DFT results

Task: estimate the harmonic transition-state theory on rev-vdW-DF2 result for the step in which adsorbed CH$_3$C(CH)CHC(CH$_2$)CH$_3$ and adsorbed O react to give adsorbed CH$_3$C(C)CHC(CH$_2$)CH$_3$ and adsorbed OH on Ru(0001) (remark: this method missed its lab check on barriers).
Answer: log10 of the site-normalized forward rate constant in s⁻¹ at unit coverages, 200 °C -0.5, log10 of the site-normalized forward rate constant in s⁻¹ at unit coverages, 300 °C 1.9, log10 of the site-normalized forward rate constant in s⁻¹ at unit coverages, 400 °C 3.7 and log₁₀(k_−1/s⁻¹), reverse step, per site with θ = 1 for each reacting adsorbate, T = 300 °C 4.2

Task: estimate the harmonic transition-state theory on RPBE//rev-vdW-DF2 result for the reaction Mo(acac)* → Mo(CH3C(O)CC(CH3)O)* + H* on Mo(110) (acac: acetylacetonate).
Answer: decadic logarithm of the forward rate coefficient in s⁻¹ at 200 °C 8.5, decadic logarithm of the forward rate coefficient in s⁻¹ at 300 °C 9.4, decadic logarithm of the forward rate coefficient in s⁻¹ at 400 °C 10.0 and log₁₀(k_−1/s⁻¹), reverse step, per site with θ = 1 for each reacting adsorbate, T = 300 °C 4.5